First-principles data

crystal, symmetry, system, method, workfunction [eV]
CaPtSi, Pnma, "(001) slab, terminated by Ca over Pt", r²SCAN, 2.6